Simulation summary

With r2SCAN, we obtain for the (102) surface of SrMgSbF (space group P4/nmm) (ending in MgF over Sb, from the bulk band edges) an ionization energy of 4.0 eV.